Computed values

scission of surface-bound Zn(C₂H₅)Cl into surface-bound ZnCl and C₂H₅ on Mo(110); harmonic transition-state theory on RPBE//rev-vdW-DF2 (remark: only an estimate, as no saddle converged; a reactant or product has no intact minimum); log10 of the backward rate constant in s⁻¹ (300 °C, per site at unit coverages): -1.6
HfVP (#62), DFT-r2SCAN optimised structure, b0 < a0 < c0; LAK; product ρλ of resistivity and mean free path (constant mean free path, along a): 21.3 ×10⁻¹⁶ Ω m²; product ρλ of resistivity and mean free path (constant mean free path, along b): 27.8 ×10⁻¹⁶ Ω m²; product ρλ of resistivity and mean free path (constant mean free path, along c): 21.4 ×10⁻¹⁶ Ω m²; product ρλ of resistivity and mean free path (constant mean free path, from the conductivity's mean over directions): 23.1 ×10⁻¹⁶ Ω m²
HMe-amd adsorbed on Al/Co-terminated CoAl(110), HMe-amd: N,N'-dimethylacetamidine; optB88-vdW//rev-vdW-DF2 (remark: the same calculation in rev-vdW-DF2 missed its lab check); adsorption energy (negative if bound): -1.80 eV; formation energy (against CH4(g), NH3(g) and H2(g)): 2.69 eV
[Ru(H₂O)₆]³⁺(aq) + C₃H₃NS(aq) ⇌ [Ru(C₃H₃NS)(H₂O)₅]³⁺(aq) + H₂O, ligand, in any protonation state: thiazole; r2SCAN-D4/SMD//B3LYP-D4 with no outer waters (remark: the same calculation in ωB97M-V/SMD missed its lab check; the method's mean absolute error on like measurements is 8.8 log units); log10 of the binding constant at 25 °C: 7.7
β-Ga2O3 (C2/m), S on O's site, threefold (two octahedral Ga neighbors) O site, neutral, 1e20 defects/cm³; r2SCAN + T-matrix and Boltzmann transport (remark: this method missed its lab check); mean phonon-defect scattering rate (1.5 THz): 0.39 ns⁻¹; mean phonon-defect scattering rate (2 THz): 1.8 ns⁻¹; mean phonon-defect scattering rate (3 THz): 11 ns⁻¹; mean phonon-defect scattering rate (4 THz): 50 ns⁻¹; mean phonon-defect scattering rate (6 THz): 51 ns⁻¹
bare Co(0001) surface, MoOF4 adsorbed, lateral cell area: 0.84 nm²; RPBE//r2SCAN+rVV10 (remark: not checked against measurements; the adsorbed molecule has a nearly broken bond); molecular adsorption energy (negative if bound): 0.46 eV
the gas-phase reaction [ZnHEt]2 → 2 ZnHEt; a collision-limit estimate on ωB97M-V//PBE0-D3(BJ) (remark: not checked against measurements; at the collision or kT/h limit); log10 of an upper bound on the high-pressure rate constant in s⁻¹ (200 °C): 13.0
PH3 adsorbed on hydroxylated wurtzite ZnO(0001), with 5.6 bridging OH per nm², coverage 0.92 per nm², intact; r2SCAN+rVV10 (remark: the slab has an unscreened polarization field; a bond of the surface opens); shortest bond from adsorbate P to surface Zn: 2.44 Å; largest change in P-H bond length on adsorption: -0.014 Å
1 ML H(fcc)/Ru(0001), MoCl5 adsorbed, lateral cell area: 1.01 nm²; r2SCAN+rVV10 (remark: crowded by its periodic images; the adsorbed molecule is an ion); shortest distance from the molecule's Cl to the surface's Ru: 3.06 Å; elongation of the molecule's most stretched Mo-Cl bond on adsorption: 5 %; net Bader charge of the adsorbed molecule: -0.41 e
H abstraction from adsorbed cyclo[C(CHCH₃)CHCHCHCH] giving adsorbed cyclo[C(CHCH₂)CHCHCHCH] and adsorbed H on Ru/Si-terminated CsCl-type RuSi(110); RPBE//rev-vdW-DF2; activation barrier from the adsorbed reactant: 1.08 eV; energy of the transition state relative to the gas-phase reactant: 0.95 eV
gas-phase dissociative ionization e⁻ + GeMeI3 → GeI3 + CH3⁺ + 2 e⁻; r2SCAN-D4//ωB97X-D3(BJ) (remark: not checked against measurements); thermochemical threshold energy at 0 K: 12.81 eV
wurtzite GaN, point defect P_N, charge +1, spin 1/2, about C1 symmetry, nucleus: Ga with 3 N at 1.92 to 1.93 Å and 1 P at 2.23 Å, 2.23 Å from the atom with the most spin; PBEsol on HSE06 geometries (remark: the isotropic part lacks core polarization); isotropic ⁶⁹Ga hyperfine coupling a: -28.6 MHz; axial ⁶⁹Ga hyperfine coupling b (A∥ = a + 2b): 1.52 MHz